{"formula": "MgHg3S2Te2", "sg": "Amm2, no. 38", "xc": "r²SCAN", "remark": "without LO-TO splitting", "highest optical phonon frequency at Γ [cm⁻¹]": 307}
{"formula": "La4Pd3O8", "sg": "I4/mmm, no. 139", "case": "(001)-plane biaxial strain: +1.6%, cell clamped out of plane", "xc": "r²SCAN", "remark": "without LO-TO splitting", "highest optical phonon frequency at Γ [cm⁻¹]": 534}
{"formula": "Cs2CaCdBr6", "sg": "Fm-3m, no. 225", "xc": "PET-MAD-S 1.6 (machine-learned potential)", "remark": "without LO-TO splitting", "highest optical phonon frequency at Γ [cm⁻¹]": 202}
{"formula": "ZnPtSb", "sg": "F-43m, no. 216", "xc": "PBEsol", "remark": "without LO-TO splitting", "highest optical phonon frequency at Γ [cm⁻¹]": 154}
{"formula": "SnC5Si2", "sg": "Amm2, no. 38", "xc": "PBEsol", "remark": "without LO-TO splitting", "highest optical phonon frequency at Γ [cm⁻¹]": 1197}
{"formula": "Pt3CuAl2", "sg": "P3m1, no. 156", "case": "(0001) in-plane biaxial strain of +3.6%", "xc": "PET-MAD-S 1.6 (machine-learned potential)", "remark": "without LO-TO splitting", "highest optical phonon frequency at Γ [cm⁻¹]": 395}
{"formula": "Y2Fe4Si3Ge", "sg": "Amm2", "case": "+2.4% biaxial strain in the (001) plane", "xc": "r²SCAN", "remark": "without LO-TO splitting", "highest optical phonon frequency at Γ [cm⁻¹]": 411}
{"formula": "W2InGaO8", "sg": "Imm2, no. 44", "case": "at 3 GPa", "xc": "r²SCAN", "remark": "without LO-TO splitting", "highest optical phonon frequency at Γ [cm⁻¹]": 787}
{"formula": "RbLiMg3O4", "sg": "Cm", "xc": "PBEsol", "remark": "without LO-TO splitting", "highest optical phonon frequency at Γ [cm⁻¹]": 617}
{"formula": "SrBeSbH", "sg": "P3m1, no. 156", "case": "+1.5% uniaxial deformation along [0001]", "xc": "PBEsol", "remark": "without LO-TO splitting", "highest optical phonon frequency at Γ [cm⁻¹]": 1450}
{"formula": "V2NbFe", "sg": "Fm-3m", "xc": "PBEsol", "remark": "without LO-TO splitting", "highest optical phonon frequency at Γ [cm⁻¹]": 274}
{"formula": "ZnTiGa2", "sg": "P4/mmm, no. 123", "case": "at the lattice parameters of MgTiGa2", "xc": "LDA", "remark": "without LO-TO splitting", "highest optical phonon frequency at Γ [cm⁻¹]": 248}
{"formula": "epsilon-TaN", "sg": "P-62m, no. 189", "case": "(0001) in-plane biaxial strain of -0.8%", "xc": "r²SCAN", "remark": "without LO-TO splitting", "highest optical phonon frequency at Γ [cm⁻¹]": 716}
{"formula": "MgAu5Al", "sg": "P4/mmm, no. 123", "xc": "PET-OMat-S (machine-learned potential)", "remark": "without LO-TO splitting", "highest optical phonon frequency at Γ [cm⁻¹]": 288}
{"formula": "Ti3Ag", "sg": "P4/mmm, no. 123", "xc": "r²SCAN", "remark": "without LO-TO splitting", "highest optical phonon frequency at Γ [cm⁻¹]": 271}
{"formula": "Cd2SeTe", "sg": "R3m, no. 160", "xc": "Stillinger-Weber (force field)", "remark": "without LO-TO splitting", "highest optical phonon frequency at Γ [cm⁻¹]": 245}